[r²SCAN] SmPdP (samarium palladium phosphide) (P6₃/mmc): V/N = 20.3 Å3/atom